DFT results

| Crystal | Case | Functional | Remark | Result |
|---|---|---|---|---|
| (111)-oriented CoSi2 with a bare surface ending in the atomic planes Si, Co, Si | surface Co atom (bonded to 6 Si, and to Cl of the adsorbate; 0.6 Å below the adsorbate-free surface's top heavy atom) beside reacted PCl3 (split into P (on Co and Si), 2 × Cl (on Si) and Cl (on Co and Si)), areal coverage of 0.91 per square nanometer | r2SCAN on r2SCAN+rVV10 geometries | other products may be lower | Bader charge of Co (ground state) -0.70 e; Bader charge of Co (with the core hole, counting its charge) -0.47 e |
| Co atom inserted into amorphous MgAl2O4 | charge state +1, averaged over cells | r2SCAN | a learned potential made the glass | Bader charge of Co (at the transition state of migration) 0.64 e; net spin moment (at the transition state of migration) 2 μB; distance from Co to its nearest atom (at the transition state of migration) 1.89 Å; strain energy of the glass (at the transition state of migration) 2.13 eV |